{"compound": "Bi3ScSe6", "space_group": "P2_1/m, #11", "system": "(010) surface, film 8.0 angstroms in thickness", "method": "PBEsol", "mean distance to the nearest neighbour [Å]": 2.691, "distance between the film's outermost nuclei [Å]": 6.778, "shortest distance between two atoms [Å]": 2.548}
{"compound": "Y2GaTe", "space_group": "Cmcm", "system": "(001) surface, 4.1 Å film", "method": "r2SCAN", "mean distance to the nearest neighbour [Å]": 2.845, "distance between the film's outermost nuclei [Å]": 3.061, "shortest distance between two atoms [Å]": 2.584}
{"compound": "In2CuAgS4", "space_group": "I-42m, #121", "system": "(100) surface, film 8.5 angstroms in thickness", "method": "r2SCAN", "mean distance to the nearest neighbour [Å]": 2.346, "distance between the film's outermost nuclei [Å]": 8.997, "shortest distance between two atoms [Å]": 2.225}
{"compound": "CaLa2Zn", "space_group": "Immm", "system": "(001) surface, 12.3 Å film", "method": "r2SCAN", "mean distance to the nearest neighbour [Å]": 3.130, "distance between the film's outermost nuclei [Å]": 11.20, "shortest distance between two atoms [Å]": 3.024}